First-principles data

| compound | symmetry | system | functional | result |
|---|---|---|---|---|
| η-Sn4Au | Ccce | +1.6% uniaxial strain along [001] | r²SCAN | longest distance from Au to its first shell of neighbours 2.911 Å; mean transverse strain -0.458 % |
| AgAu3 | Pmm2 | - | r²SCAN | longest distance from Au to its first shell of neighbours 2.933 Å |
| Au4H4SeS3 | Cm | -2.4% biaxial strain in the (100) plane | r2SCAN+D3(BJ) | longest distance from Au to its first shell of neighbours 2.421 Å |
| AuAgBr2Cl2 | P-1 | -1.5% biaxial strain in the (001) plane | r2SCAN+D3(BJ) | longest distance from Au to its first shell of neighbours 2.458 Å; strain normal to the (001) plane 1.678 % |
| Sn8AuAg | C222 | +1% biaxial strain in the (100) plane | r²SCAN | longest distance from Au to its first shell of neighbours 2.913 Å; strain normal to the (100) plane -0.874 % |
| GaAuTe2 | P1 | - | r2SCAN+D3(BJ) | longest distance from Au to its first shell of neighbours 3.594 Å |
| Au3Cu5 | Cmmm | at 3 GPa | r²SCAN | longest distance from Au to its first shell of neighbours 2.788 Å; change in volume -1.778 % |